Computed values

We ran r2SCAN on intermetallic CoRhIr in P3m1, no. 156 and found that its reflectivity for light of wavelength 450 nm is 70 %, its reflectivity for light of wavelength 550 nm is 73 %, its reflectivity for light of wavelength 633 nm is 78 % and its reflectivity for light of wavelength 650 nm is 79 %.
When Fe5O16P4 in P-1, no. 2 is calculated with r2SCAN+U shifted to the HSE06 gap, the calculated E_onset − Eg is 0.01 eV, the E_onset (direct absorption, α = 10/μm) is 1.78 eV, the optical absorption coefficient for vertical transitions at a wavelength of 589 nm is 0.00 per μm and the photovoltaic efficiency limit of a 0.5 μm film from direct optical transitions is 15.2 %.